Simulation summary

amorphous InGaZnO_x (In/Ga/Zn molar ratio 2/1/1), O atom (bonded to 2 In and 1 Ga; 3.98 Å from the defect) at interstitial H (charge -1; as a hydroxyl; nearest metals Ga at 2.4 Å, Zn at 2.5 Å, In at 2.6 Å, Zn at 2.7 Å and Ga at 3.1 Å)
functional: r2SCAN meta-GGA
remark: such values missed their lab check; a learned potential made the glass; metals trap two of the electrons, and in HSE06 such forms are almost never as stable as charge +1; includes a lasting rearrangement of the glass
quadrupole coupling C_Q of ¹⁷O: 4.60 MHz
field-gradient asymmetry η: 0.41

Si₀.₅Ge₀.₅(100) (2×1) reconstruction with one H on each atom of the dimers, etch step (*Ge)2SiF2 + HF(g) + H2O(g) → (*Ge)SiF3 + *GeH + H2O(g) (HF breaking the Si-Ge back bond, with H2O as the proton's relay; once the site has reacted with 1 HF), 1.22 nm² cell, Si site starting with 1.60 and 1.60 Å bonds to F and 2.37 and 2.37 Å bonds to Ge
functional: RPBE//r²SCAN+rVV10
remark: r2SCAN+rVV10 missed its lab check on barriers; a higher saddle may lie on the way; one random arrangement of the alloy; the saddle covers only a later part of the step
activation barrier (from the adsorbed state): 1.19 eV
transition-state energy (relative to the separated reactants): 1.08 eV

elementary step CH₂CHCC* → CHCHCC* + H* on β-Mo₂N(001) (Mo/N termination)
functional: rev-vdW-DF2
C-H distance in the transition state (breaking bond): 1.69 Å
magnitude of the transition state's imaginary frequency (rigid slab): 698 cm-1
net Bader charge on the adsorbate in the transition state: -1.74 e
zero-point correction to the forward barrier: -0.13 eV

Cl⁻ + SbOCl₂⁺ (rearranged) ion-pair channel of gas-phase SbOCl₃ under electron impact
functional: ωB97M-V//ωB97X-D3(BJ)
remark: not checked against measurements; unsure, as CCSD(T) disagrees
thermochemical threshold energy at 0 K: 8.26 eV

gaseous PbS⁻, doublet, anion of: lead monosulfide
functional: ωB97X-D3(BJ)
Hirshfeld charge on the Pb atom: -0.31 e
Hirshfeld charge on the S atom: -0.69 e
Hirshfeld spin population on the Pb atom: 0.85
Hirshfeld spin population on the S atom: 0.15

gas-phase reaction Al(CH3CH(CH2)CH3)I2 → Al(CH3CH(CH2)CH3)I + I
functional: r²SCAN-D4//PBE0-D3(BJ)
remark: not checked against measurements
reaction enthalpy at 298 K: 330.3 kJ/mol

a-HfO₂/a-Al₂O₃ stack, O atom (bonded to 2 Al at 1.73 to 2.11 Å and 1 Hf at 2.00 Å; 3.4 Å from the defect's centre; 0.5 Å into the amorphous Al2O3 from the interface) at interstitial H (charge +1; 1.9 Å into the amorphous Al2O3 from the interface) in a stack
functional: PBEsol ΔSCF on HSE06 geometries
remark: atoms' shifts narrowly missed their lab check; one small model of the interface; the band offset between the layers probably has the wrong sign
core-level O 1s binding-energy shift (relative to the mean line inside the amorphous HfO2 without the defect): 0.99 eV
initial-state part of the O 1s shift (relative to the mean line inside the amorphous HfO2 without the defect): 0.45 eV
final-state (screening) part of the O 1s shift (relative to the mean line inside the amorphous HfO2 without the defect): 0.54 eV

amorphous TiO2, reaction Ti-O + NH3 → Ti-NH2 + H-O of one molecule with one Ti-O bond, at one 2.02 Å bond picked as typical, with the attacked Ti bonded to 6 O, and the leaving O to 3 Ti at angles of 109° and 129° to the bond, with the molecule beside it, before it reacts
functional: r²SCAN+rVV10
remark: a learned potential made the glass; other bonds change too
Bader charge of the attacked Ti: 2.28 e
Bader charge of the leaving O: -1.12 e
Bader charge of the molecule's N: -1.31 e
Bader charge of the transferred H: 0.50 e

Si(111) with one H bonded to every outermost Si atom, etch step F2(g) → F (on a further H) + F (on a further Si), with the surface's Si-H parted, which frees HF (the first reaction of F2 near the Si-Si back bond of (*Si)SiF3; once the site has reacted with 2 HF), 1.15 nm² slab cell
functional: HSE06-D3(BJ)//r²SCAN+rVV10
remark: not checked against measurements
reaction energy (from the separated reactants to the product): -6.88 eV

hydrogen transfer from CH₃CCH* to the Sc/Si-terminated ScSi(010) surface (c < a < b axis convention) to give CH₃CC* and H*
functional: rev-vdW-DF2
remark: not checked against measurements
reaction energy (each species adsorbed separately): 0.07 eV

Al-doped tetragonal (P42/nmc) HfO₂ with Al on 18.8% of cation sites and compensating vacancies on 4.69% of O sites, fully relaxed, single Hf₂₆Al₆O₆₁ SQS
functional: r²SCAN+rVV10
remark: this method missed its lab check; the polar phase is strongly distorted; the tetragonal cell is distorted, and is tetragonal only on average
energy relative to the polar Pca21 phase: -76.6 meV per formula unit

dinickel silicide (space group No. 62), exchange of a host Si atom with a neighboring Si vacancy, jump vector (0.42, -0.5, -0.23) in fractional coordinates, jump length 3.2 Å
functional: DFT (PBEsol)
remark: not checked against measurements
energy barrier: 2.66 eV

Lu3Os (space group Pnma), r2SCAN structure, axes c < a < b
functional: LAK
mean Fermi velocity: 2.93 ×10⁵ m/s

amorphous In-Ga-Zn oxide (In:Ga:Zn = 2:1:2), O atom (neighbours Zn at 2.00 Å (which has 4 O), Zn at 2.02 Å (4 O), In at 2.18 Å (5 O), In at 2.25 Å (6 O); 2.7 Å from the defect) at an O vacancy (charge 0; the missing O was bonded to 2 Ga and 1 Zn; nearest metals Ga at 1.4 Å, Ga at 1.7 Å, Zn at 2.0 Å, Zn at 3.0 Å and In at 3.2 Å)
functional: r²SCAN ΔSCF
remark: not checked against measurements; a learned potential made the glass
core-level O 1s binding-energy shift (relative to its element's mean in the defect-free film): 0.11 eV

first intermediate in the aqueous cleavage of the Si-N bond of Si(OH)2-NH in the ring Si(OH)2NH(SiH2NH)3 (a cluster model of silicon nitride) by water (helped by H3PO4), 3 further explicit waters, etchant at 1 mol/L, associative path; at this point: adduct
functional: ωB97M-V/SMD//B3LYP-D4
Si-N Wiberg bond order (bond to the leaving group): 0.43
intrinsic atomic orbital charge on the central Si: 1.82 e
intrinsic atomic orbital charge on the leaving N: -0.94 e

sinoite (disilicon dinitride oxide), N-on-O antisite defect, charge 0, spin 1/2, about Cs symmetry, nucleus: O with 2 Si at 1.62 Å, 5.19 Å from the atom with the most spin, mean of 2 alike
functional: DD-PBE0 on HSE06 geometries
isotropic ¹⁷O hyperfine coupling a: -2.23 MHz
axial ¹⁷O hyperfine coupling b (A∥ = a + 2b): -0.37 MHz
quadrupole coupling eQVzz/h of ¹⁷O: -5.35 MHz
net spin on the atom (in its Voronoi cell): 0.002 electrons